compound; symmetry; method; result
PbLu2Se4; No. 62; r2SCAN+rVV10; computed VBM–CBM gap 1.95 eV
RhRuTaO6; No. 102; r2SCAN meta-GGA; energy separation to the next valence band of the same spin 0.00 eV